Simulation summary

According to r2SCAN+rVV10, the reaction Hf-N + NH3 → Hf-NH2 + H-N of one molecule with one Hf-N bond in glassy Hf$_2$Si$_2$O$_5$N$_2$ (r(Hf–N) = 2.06 Å, one bond selected for low E$_{TS}$, attacked Hf CN = 3 (O) + 2 (N), leaving N CN = 4 (Hf), θ(Hf–N–Hf) = 94°/103°/136° to this bond) (remark: this method missed its lab check on reaction energies; a learned potential made the glass; other bonds change too; the search is unsure in glasses with a metal; the attacked bond doesn't fully break) has a reaction energy (from the free gas and the empty glass, negative if favourable) of -0.72 eV.

At the a collision-limit estimate on r2SCAN-D4//PBE0-D3(BJ) level, the gas-phase reaction SiCl3(OtBu) → SiCl3 + OtBu (remark: not checked against measurements) shows a log10 of an upper bound on the high-pressure rate constant in s⁻¹ (200 °C) of -31.0, a log10 of an upper bound on the high-pressure rate constant in s⁻¹ (300 °C) of -22.1 and a log10 of an upper bound on the high-pressure rate constant in s⁻¹ (400 °C) of -15.9.

According to RPBE//rev-vdW-DF2, the reaction Mo((CH3)3CN)* → Mo(CH3C(CH2)(CH3)N)* + H* on Mo/N-terminated β-Mo2N(001) (remark: this method puts whole depositions too far uphill; the program warned about an electronic state) has a reaction energy (each species adsorbed separately) of 0.31 eV.

At the r2SCAN + defect scattering theory level, a Cl interstitial (Cl$_\text{i}$) in metallic rhodium (#225) shows a residual resistivity in the dilute limit of 4.63 μΩ cm per at.%.